Calculated properties

Calculations on rhombohedral perovskite CsGeCl3 with DD-r2SCANH with spin-orbit coupling yield an offset of the lowest direct gap above the band gap computed with DD-r²SCANH of 0.00 eV.
With DD-r2SCANH with spin-orbit coupling, we obtain for Cs2AgSbCl6 double perovskite an offset of the lowest direct gap above the band gap computed with DD-r²SCANH of 1.06 eV.
Calculations on CaMgMo2O8 (P-3m1) with DD-r2SCANH with spin-orbit coupling yield an offset of the lowest direct gap above the band gap computed with DD-r²SCANH of 0.13 eV.
With DD-r2SCANH with spin-orbit coupling, we obtain for rhombohedral Ba2HfPoO6 (R-3) an offset of the lowest direct gap above the band gap computed with DD-r²SCANH of 0.04 eV.
With DD-r2SCANH with spin-orbit coupling, we obtain for chalcopyrite LiGaTe2 (I-42d) an offset of the lowest direct gap above the band gap computed with DD-r²SCANH of 0.19 eV.
With DD-r2SCANH with spin-orbit coupling, we obtain for tetragonal Cs2TeO4 (P4122) an offset of the lowest direct gap above the band gap computed with DD-r²SCANH of 0.03 eV.
Calculations on La2AgSBr5 (Pm) with DD-r2SCANH with spin-orbit coupling yield an offset of the lowest direct gap above the band gap computed with DD-r²SCANH of 0.07 eV.
With DD-r2SCANH with spin-orbit coupling, we obtain for orthorhombic lanthanum lutetium selenide LaLuSe3 (Cmcm) an offset of the lowest direct gap above the band gap computed with DD-r²SCANH of 0.56 eV.
Calculations on cubic barium hafnium zirconium oxide Ba2HfZrO6 (Fm-3m) with DD-r2SCANH with spin-orbit coupling yield an offset of the lowest direct gap above the band gap computed with DD-r²SCANH of 0.00 eV.
Calculations on Be2HfF8 (I-4) with DD-r2SCANH with spin-orbit coupling yield an offset of the lowest direct gap above the band gap computed with DD-r²SCANH of 0.10 eV.
Calculations on trigonal cesium scandium tin oxide CsScSn2O6 (P-31m) with DD-r2SCANH with spin-orbit coupling yield an offset of the lowest direct gap above the band gap computed with DD-r²SCANH of 0.17 eV.
With DD-r2SCANH with spin-orbit coupling, we obtain for orthorhombic BaNbO3F (Cmc21) an offset of the lowest direct gap above the band gap computed with DD-r²SCANH of 0.62 eV.